Calculated properties

[GFN1-xTB (tight binding)] rhombohedral ordered WS1.5Se0.5 (space group R3m, #160), ordered R3m structure with 5% unlike-atom pairs (remark: doubtful: it includes the strain energy of another functional's geometry): relative energy vs. the R3m ordering with 20% heteroatomic pairs = 1.008 meV/atom
[MACE-MPA-0 (machine-learned potential)] rhombohedral Al5N2PAs2 (space group R3m, #160), ordered R3m structure with 10% unlike-atom pairs: relative energy vs. the R3m ordering with 20% heteroatomic pairs = -6.909 meV/atom